First-principles data

PBEsol gives tetragonal Ba2O4Ta in I4/mmm ([001] axis strained uniaxially by -1.6%) a density of states within about 0.2 eV of the Fermi level of 0.290 states/eV per atom, an energy relative to the unstrained cell of 2.121 meV/atom and a uniaxial stress, positive in tension of -3.042 GPa.
r2SCAN gives tetragonal Mn2PbSiY in I4mm (with the lattice vectors of YMn2GeSi) a density of states within about 0.2 eV of the Fermi level of 0.506 states/eV per atom, a spin polarisation near the Fermi level of -39.38 % and a largest spin moment on one atom of 2.376 μB.
PBEsol predicts that tetragonal Fe4Ge2IrNi in P-4m2 has a density of states within about 0.2 eV of the Fermi level of 0.668 states/eV per atom, a spin polarisation near the Fermi level of -42.94 % and a largest spin moment on one atom of 2.662 μB.
SCAN+rVV10 gives rhombohedral Au2Ga2LaMg2 in R-3m a density of states within about 0.2 eV of the Fermi level of 0.633 states/eV per atom.
AM05 predicts that Cu2SnP2 in P-3m1 has a density of states within about 0.2 eV of the Fermi level of 0.443 states/eV per atom.
r2SCAN gives tetragonal Ba2NiP2 in I4/mmm (external pressure of 1 GPa) (remark: doubtful: the average over energy may be far from the value at the Fermi level itself, and can even change the other way) a density of states within about 0.2 eV of the Fermi level of 0.274 states/eV per atom.
optB88-vdW predicts that tetragonal NNbTa in P4/nmm has a density of states within about 0.2 eV of the Fermi level of 0.588 states/eV per atom.
OFR2 gives Pt4AuCu5 in P4/mmm a density of states within about 0.2 eV of the Fermi level of 0.686 states/eV per atom.
LDA (VWN) predicts that C15 Pt2Pu has a density of states within about 0.2 eV of the Fermi level of 2.703 states/eV per atom, a spin polarisation near the Fermi level of 86.98 % and a largest spin moment on one atom of 4.878 μB.
TM gives rhombohedral Co4MoTi3 in R-3m (remark: doubtful) a density of states within about 0.2 eV of the Fermi level of 0.785 states/eV per atom, a spin polarisation near the Fermi level of -30.18 % and a largest spin moment on one atom of 1.383 μB.
PBEsol gives orthorhombic Mo5PdTaTi in Immm (with the lattice vectors of TaTiNb5Pd) a density of states within about 0.2 eV of the Fermi level of 1.065 states/eV per atom.
rMS-RPBEl predicts that monoclinic Ga2La3Ni4 in C2/m ((100) plane strained biaxially by +0.8%) has a density of states within about 0.2 eV of the Fermi level of 0.768 states/eV per atom.